{"compound": "TbCoSn", "space_group": "Pnma", "method": "DFT-r2SCAN", "Fermi-level density of states [per eV per atom]": 0.51}
{"compound": "Rb2PdI6 (rubidium hexaiodopalladate)", "space_group": "Fm-3m", "method": "r2SCAN+rVV10", "average QTAIM charge of Rb [e]": 0.85, "average QTAIM charge of Pd [e]": 0.30, "average QTAIM charge of I [e]": -0.33}
{"compound": "Ta4WMo", "space_group": "P4/mmm", "method": "DFT-r2SCAN", "real dielectric function ε1(633 nm)": 0.98, "imaginary relative permittivity (2nk) at 633 nm": 21}
{"compound": "Ni2MgSbO6", "space_group": "R3", "method": "r2SCAN+U", "C11 [GPa]": 267, "C12 [GPa]": 169, "C13 [GPa]": 113, "C33 [GPa]": 266, "C44 [GPa]": 45.5, "C14 [GPa]": 16.8}